With hybrid DFT (HSE06), we obtain for Li2Be4In5Al5Si8N24 [P1] a ΔHf of -1.00 eV per atom.

With DFT (r2SCAN), we obtain for Al2B5 [C2/m] a ΔHf of -0.04 eV per atom.

Calculations on LaScSb [I4/mmm] (non-spin-polarized) with r²SCAN+rVV10 yield a ΔHf of -1.02 eV per atom.

Calculations on Rh(NO2)3 [P63] with DFT (r2SCAN) yield a ΔHf of -0.38 eV per atom.

Calculations on Zr2SiO6 [P-1] with DFT (r2SCAN) yield a ΔHf of -3.49 eV per atom.

Calculations on NaCl-type CrTe with r²SCAN+rVV10 yield a ΔHf of -0.35 eV per atom.

Calculations on BeSn2N2 [P-4m2] with r²SCAN+rVV10 yield a ΔHf of 0.17 eV per atom.

With DFT (r2SCAN), we obtain for LiZr2S3 [P63/mmc] a ΔHf of -1.79 eV per atom.

Calculations on SrCoMnN2 [P-1] with DFT (r2SCAN) yield a ΔHf of -0.54 eV per atom.

Calculations on FeScW2O6F6 [R3] with r²SCAN+U+rVV10 yield a ΔHf of -2.78 eV per atom.

Calculations on K2LiCrH6 [P-3m1] with DFT (r2SCAN) yield a ΔHf of -0.34 eV per atom.

Calculations on Zn3CoO4 [P3m1] with r²SCAN+U yield a ΔHf of -1.59 eV per atom.

With r²SCAN+U, we obtain for CrV3O6 [Ia-3] a ΔHf of -2.48 eV per atom.

With r²SCAN+U, we obtain for Cr2ThO4 [I41/a] a ΔHf of -2.86 eV per atom.

Calculations on Ti5NiN [P21/m] with DFT (r2SCAN) yield a ΔHf of -0.74 eV per atom.

With r²SCAN+rVV10, we obtain for V4PoTe3 [Pmm2] a ΔHf of -0.55 eV per atom.

With DFT (r2SCAN), we obtain for CuHfF2 [P-4] a ΔHf of -2.50 eV per atom.

With DFT (r2SCAN), we obtain for Cs2KOsO6 [Pmn21] a ΔHf of -1.45 eV per atom.

Calculations on CsRbSrSi4 [R3] with DFT (r2SCAN) yield a ΔHf of -0.24 eV per atom.

With DFT (r2SCAN), we obtain for Ba2V2Se5 [Pnma] a ΔHf of -1.50 eV per atom.

With DFT (r2SCAN), we obtain for K2CuSb [Cmcm] (non-spin-polarized) a ΔHf of -0.41 eV per atom.

Calculations on Ag22Cd14Zn8S9 [P-4m2] with r²SCAN+rVV10 yield a ΔHf of -0.33 eV per atom.

Calculations on MoMn3As3 [P-1] with r²SCAN+rVV10 yield a ΔHf of -0.38 eV per atom.

With DFT (r2SCAN), we obtain for NbFe4Al7 [P4/mmm] a ΔHf of -0.28 eV per atom.

Calculations on In2Ga4O9 [P-3c1] with DFT (r2SCAN) yield a ΔHf of -1.96 eV per atom.

With hybrid DFT (HSE06), we obtain for Ba2Tc3O8 [Cmmm] a ΔHf of -2.04 eV per atom.

Calculations on wurtzite BeSe [P63mc] with r²SCAN+rVV10 yield a ΔHf of -0.94 eV per atom.

Calculations on Hf2Mn4Zn3C3 [Cmcm] with DFT-PBEsol yield a ΔHf of -0.39 eV per atom.

Calculations on Ca3RuCu2 [Cmcm] with DFT (r2SCAN) yield a ΔHf of -0.04 eV per atom.

Calculations on BiMnO3 [P21/c] with r²SCAN+U yield a ΔHf of -1.67 eV per atom.

Calculations on CuAl2PN4 [I-42m] with r²SCANh yield a ΔHf of -1.04 eV per atom.

With DFT (r2SCAN), we obtain for Ca2TiO4 [Pnma] (non-spin-polarized) a ΔHf of -3.39 eV per atom.